compound & functional & remark & result \\
\hline
P6/mmm YSi2(11-20) on Pm-3n Mo3Ge(111) & r2SCAN+rVV10 & - & work of separation per unit area 3.73 J m-2; shortest interatomic distance across the interface 2.48 angstrom; work function of the film minus that of the substrate -0.23 eV \\
rhombohedral Ag$_{3}$AsSe$_{3}$ (11$\bar{2}$0) with a D88 Ti$_{5}$Si$_{3}$ (10$\bar{1}$1) overlayer & r2SCAN+rVV10 & this method failed a lab check: work of separation & work of separation per unit area 2.93 J m-2 \\
Ni (111)/SrMoO$_{4}$ (112) interface & r2SCAN+rVV10 & this method failed a lab check: a work of adhesion's change between two substrates & interface separation energy 0.96 J m-2; interfacial work of adhesion (bounded above by 2γ of the metal) 0.96 J m-2; contact angle θ 128 degrees \\
Pmmn Cu3Sn(100) on Pnma ScAlO3(001) & r2SCAN+rVV10 & this method failed a lab check: work of separation & work of separation per unit area 0.93 J m-2 \\
orthorhombic TcP$_{3}$ (100) with a hexagonal CdS (10$\bar{1}$0) overlayer & r2SCAN+rVV10 & - & work of separation per unit area 0.70 J m-2; shortest interatomic distance across the interface 2.13 angstrom; interfacial dipole shift -0.12 eV \\
Fd-3m Ge(111) on P-31m CaSb2O6(10-11) & r2SCAN+rVV10 & - & work of separation per unit area 1.44 J m-2; shortest interatomic distance across the interface 1.80 angstrom; interfacial dipole shift -0.21 eV \\
P63mc InN(11-20) on F-43m VFeSb(110) & r2SCAN+rVV10 & - & work of separation per unit area 2.39 J m-2; shortest interatomic distance across the interface 1.78 angstrom; interfacial dipole shift 0.35 eV \\
monoclinic AlGa$_{3}$N$_{4}$ (010) [wurtzite (11-20)] with an A15 Nb$_{3}$Te (100) overlayer & r2SCAN+rVV10 & this method failed a lab check: work of separation & work of separation per unit area 2.91 J m-2 \\
Pb (111)/Hf-terminated SrHfO$_{3}$ (010) interface & r2SCAN+rVV10 & this method failed a lab check: a work of adhesion's change between two substrates & interface separation energy 0.61 J m-2; interfacial work of adhesion (bounded above by 2γ of the metal) 0.61 J m-2; contact angle θ 72 degrees \\
Pca21 HfO2(210) on Cm ScAl3N4(010) [wurtzite (11-20)] & r2SCAN+rVV10 & - & work of separation per unit area 2.05 J m-2; shortest interatomic distance across the interface 1.81 angstrom; interfacial dipole shift 0.15 eV \\
hexagonal WC (10$\bar{1}$0) with a tetragonal TiAlN$_{2}$ (001) [rock salt (100)] overlayer & r2SCAN+rVV10 & - & work of separation per unit area 4.64 J m-2; shortest interatomic distance across the interface 2.26 angstrom; work function of the film minus that of the substrate -3.77 eV \\
rhombohedral LaAlO$_{3}$ (10$\bar{1}$4) with a palmierite-type Sr$_{3}$V$_{2}$O$_{8}$ (01$\bar{1}$2) overlayer & r2SCAN+rVV10 & - & work of separation per unit area 1.49 J m-2; shortest interatomic distance across the interface 2.04 angstrom; interfacial dipole shift -1.13 eV \\
cubic BP (110) with a β-MoTe$_{2}$ (001) overlayer & r2SCAN+rVV10 & this method failed a lab check: work of separation & work of separation per unit area 0.32 J m-2 \\
R-3m LiRhO2(0001) on R-3m CsICl2(01-12) & r2SCAN+rVV10 & - & work of separation per unit area 0.34 J m-2; shortest interatomic distance across the interface 2.49 angstrom; interfacial dipole shift -1.60 eV \\
Pt (111)/WO$_{3}$ (001) interface & r2SCAN+rVV10 & this method failed a lab check: a work of adhesion's change between two substrates & interface separation energy 0.62 J m-2; interfacial work of adhesion (bounded above by 2γ of the metal) 0.62 J m-2; contact angle θ 135 degrees \\
rhombohedral SrZrN$_{2}$ (10$\bar{1}$4) with an orthorhombic AlInN$_{2}$ (010) [wurtzite (10-10)] overlayer & r2SCAN+rVV10 & - & work of separation per unit area 1.29 J m-2; shortest interatomic distance across the interface 2.28 angstrom; interfacial dipole shift 1.91 eV \\
AgMg (110)/Ti-terminated Ti$_{5}$Si$_{3}$ (10$\bar{1}$1) interface & r2SCAN+rVV10 & - & interface separation energy 2.32 J m-2; interfacial work of adhesion (bounded above by 2γ of the metal) 2.18 J m-2; contact angle θ 0 degrees; equilibrium interfacial distance d$_{0}$ 1.87 angstrom \\
orthorhombic Zr$_{3}$N$_{4}$ (101) with a monoclinic Nb$_{2}$Se (001) overlayer & r2SCAN+rVV10 & this method failed a lab check: work of separation & work of separation per unit area 1.40 J m-2 \\
skutterudite IrAs$_{3}$ (100) with a cubic HoTl (100) overlayer & r2SCAN+rVV10 & this method failed a lab check: work of separation & work of separation per unit area 4.02 J m-2 \\
P4/mmm FePt(100) on Cmcm ScGe(010) & r2SCAN+rVV10 & - & work of separation per unit area 3.97 J m-2; shortest interatomic distance across the interface 2.46 angstrom; work function of the film minus that of the substrate 1.92 eV \\
cubic Rb$_{2}$Se (110) with a tetragonal BaTiO$_{3}$ (110) overlayer & r2SCAN+rVV10 & - & work of separation per unit area 0.79 J m-2; shortest interatomic distance across the interface 2.77 angstrom; interfacial dipole shift 1.05 eV \\
rhombohedral Bi$_{3}$Se$_{4}$ (0001) with a hexagonal Hf (0001) overlayer & r2SCAN+rVV10 & - & work of separation per unit area 3.10 J m-2; shortest interatomic distance across the interface 2.60 angstrom; work function of the film minus that of the substrate -0.06 eV \\
Pnma TiSi(001) on R-3m PdCoO2(0001) & r2SCAN+rVV10 & - & work of separation per unit area 4.91 J m-2; shortest interatomic distance across the interface 2.27 angstrom; work function of the film minus that of the substrate -0.54 eV \\
ferroelectric orthorhombic ZrO$_{2}$ (210) with a hexagonal WC (11$\bar{2}$0) overlayer & r2SCAN+rVV10 & this method failed a lab check: work of separation & work of separation per unit area 2.26 J m-2 \\
cubic GaSb (110) with a tetragonal Ba$_{4}$As$_{2}$O (001) overlayer & r2SCAN+rVV10 & - & work of separation per unit area 0.55 J m-2; shortest interatomic distance across the interface 2.35 angstrom; interfacial dipole shift -1.55 eV \\
cubic BAs (110) with a tetragonal AlGaAs$_{2}$ (100) [zincblende (110)] overlayer & r2SCAN+rVV10 & - & work of separation per unit area 1.13 J m-2; shortest interatomic distance across the interface 2.05 angstrom; interfacial dipole shift -0.55 eV \\
I4/mmm Gd2BiO2(001) on P-6m2 GaSe(0001) & r2SCAN+rVV10 & this method failed a lab check: work of separation & work of separation per unit area 1.76 J m-2 \\
monoclinic Ga$_{2}$O$_{3}$ (100) with a cubic ScSb (100) overlayer & r2SCAN+rVV10 & this method failed a lab check: work of separation & work of separation per unit area 0.66 J m-2 \\
Cu$_{3}$Au (111)/SrMoO$_{4}$ (001) interface & r2SCAN+rVV10 & this method failed a lab check: a work of adhesion's change between two substrates & interface separation energy 0.56 J m-2; interfacial work of adhesion (bounded above by 2γ of the metal) 0.56 J m-2; contact angle θ 131 degrees \\
hexagonal Tb (0001) with a tetragonal WSi$_{2}$ (001) overlayer & r2SCAN+rVV10 & - & work of separation per unit area 4.13 J m-2; shortest interatomic distance across the interface 2.81 angstrom; work function of the film minus that of the substrate 1.30 eV \\
tetragonal Bi$_{2}$O$_{2}$Se (103) with a rhombohedral BaTiO$_{3}$ (11$\bar{2}$0) overlayer & r2SCAN+rVV10 & - & work of separation per unit area 1.18 J m-2; shortest interatomic distance across the interface 1.85 angstrom; interfacial dipole shift -0.14 eV \\
tetragonal AgYTe$_{2}$ (001) with a WC-type MoP (10$\bar{1}$0) overlayer & r2SCAN+rVV10 & this method failed a lab check: work of separation & work of separation per unit area 0.74 J m-2 \\